Calculated properties

Formula  Symmetry  Case  Theory  Result
Y15Bi4Mg5AsSe15  P4/mmm  wavelength: 555, thickness: 200  r2SCAN+rVV10  color coordinate b* -17; chroma √(a*² + b*²) 20; flat-surface solar absorptance 57 %; light transmittance τv of a layer of thickness 200 nm under daylight illumination 8 %; width of the photon-energy range with indefinite permittivity 0.00 eV; polarization-dependent reflectance difference (555 nm) 0 points
Li4CuZnSi2  P-6m2  -  r²SCAN  compression modulus 52 GPa
LuNi2Cd  Fm-3m  -  r²SCAN  magnetic moment per atom 0.00 Bohr magnetons per atom
InGe2P  Pmn2_1  -  r2SCAN+rVV10  formation enthalpy -0.14 eV per atom